DFT results

amorphous InGaZnO_x (In/Ga/Zn molar ratio 1/3/6), O atom (bonded to 1 Ga and 2 Zn; to 1 Ga and 3 Zn without the defect; 1.68 Å from the defect) at interstitial H (charge +1; as a hydroxyl; nearest metals Zn at 2.5 Å, Ga at 2.7 Å, In at 2.8 Å, Zn at 3.0 Å and Zn at 3.1 Å) / LAK on r2SCAN geometries (remark: such values missed their lab check; a learned potential made the glass) / ¹⁷O quadrupole coupling constant (C_Q) -2.64 MHz
trigonal NV2 [P-31m], Mg-on-vanadium substitution / PBEsol on r2SCAN geometries (remark: not checked against measurements) / Mg impurity formation energy, referenced to bulk Mg and bulk V 1.78 eV
(101) face of low-cristobalite SiO2 carrying 4.9 Cl atoms per nm², one impact of a neutral 25 eV Ar atom, incident along the normal, aimed at a point 0.1 Å from the highest Si atom, on a line that passes 0.79 Å from Cl 1.9 Å above the top and 0.10 Å from Si at the top, slab at 0 K, depths below the host's highest atom, negative above it / r2SCAN molecular dynamics (remark: one trajectory, not a mean) / projectile kinetic energy at 40.1 fs 6.74 eV / projectile kinetic energy at 51 fs 6.33 eV / projectile kinetic energy at 74.7 fs 5.59 eV / projectile kinetic energy at 131 fs 0.41 eV / projectile kinetic energy at 242 fs 0.61 eV / projectile kinetic energy at 315.5 fs 0.61 eV
Si0.5Ge0.5(100)-p(2×2) (clean, asymmetric-dimer model), F atom (in BF2; bonded to B; one of 2 alike) of reacted BF3 (split into BF2 (on Ge) and F (on Si)), coverage 0.82 per nm² / r2SCAN on r2SCAN+rVV10 geometries (remark: one random arrangement of the alloy; other products may be lower) / Bader charge on F in the ground state -0.83 e / Bader atomic charge q(F) in the core-hole final state, hole charge counted -0.03 e / extra electrons in the adsorbate's Bader volumes with the core hole relative to the ground state (overestimate of charge transfer) 0.51
reaction Si2H6* → 2 SiH3* on Si-terminated tetragonal WSi2(112) precovered with 14.5 Si per nm², 1.24 nm² cell / rev-vdW-DF2 (remark: not checked against measurements; the surface itself rearranges; the layer rearranges into a lower form than its reference; an adsorbed state may be short-lived; the search may have missed a lower arrangement of the layer) / ΔEr (each adsorbed species calculated separately) -1.59 eV
a free-standing (110) film of 6 cation layers cut from rutile (P42/mnm) GeO2, 2×1 cell, bare, doped with 2 Al for Ge and 1 O vacancy per 36 Å² cell, dopants in the second cation layer / r2SCAN+rVV10 (remark: not checked against measurements; the k-mesh can miss a band edge) / ionization potential (IP) at the face nearest the dopants 5.98 eV / E_vac − E_VBM at the far surface 8.17 eV / dopant-side electron affinity 5.28 eV / χ (surface far from the dopants) 7.47 eV / calculated energy band gap (counting any surface states) 0.70 eV
Pt [Fm-3m], S trapped at a vacancy, S next to 8 Pt, including the vacancy's formation, S taken from S2 gas / PBEsol on rescaled r2SCAN geometries (remark: not checked against measurements; run without spin, though r2SCAN would give the crystal moments) / energy of solution ΔE_sol (ZPE not included) 0.27 eV / solution energy with zero-point vibrational energy (ZPVE) evaluated at the r2SCAN level 0.29 eV
tetragonal Al3Ru2 [I4/mmm], freestanding 1.26 nm thick membrane with (101) surface orientation, made, 21 atomic layers, both faces Al-terminated and cut 0.58 Å above the next Al layer / RPBE on rescaled r2SCAN geometries (remark: not checked against measurements) / energy per atom relative to the bulk crystal at 0 K (excess atoms referenced to Al metal) 0.211 eV per atom / excess energy normalised by nominal surface area (T = 0 K, extra atoms referred to aluminum metal) 1.54 J/m^2